First-principles data

4H-SiC in P63mc, Al on Si's site next to Be on Si's site, 4H polytype, charge 0, spin 1/2, on the hexagonal site of Si and the quasi-cubic site of Si, about Cs symmetry, nucleus: C with 1 Be at 1.74 Å, 2 Si at 1.85 Å and 1 Al at 2.08 Å, 3.05 Å from the atom with the most spin
functional: r2SCAN on HSE06 geometries
remark: the ground state is unsure; may be spin-contaminated
net spin within the atom's Voronoi cell: 0.035 electrons

HfO₂ (hafnium oxide) in Pca2₁, #29, Mg on the Hf site, charge -1, spin 1/2, about C1 symmetry, nucleus: Hf with 7 O at 2.02 to 2.24 Å, 2.24 Å from the atom with the most spin
functional: HSE06
remark: this charge is never the stable one; the electron may be partly the host's own
net spin within the atom's Voronoi cell: -0.010 electrons
site-projected net spin of p character (PAW sphere): -0.001 electrons
Nd↑ − Nd↓ in the atom's PAW sphere: -0.010 electrons

diamond cubic silicon in Fd3̄m, #227, complex of Mn at an interstitial site and substitutional Au, charge 0, spin 2, about Cs symmetry, nucleus: Si with 4 Si at 2.32 to 2.43 Å and 1 Mn at 2.50 Å, 2.5 Å from the atom with the most spin
functional: HSE06
remark: sensitive to the k-mesh
net spin within the atom's Voronoi cell: 0.057 electrons
Ns↑ − Ns↓ in the atom's PAW sphere: -0.002 electrons
site-projected net spin of p character (PAW sphere): 0.010 electrons
Nd↑ − Nd↓ in the atom's PAW sphere: 0.008 electrons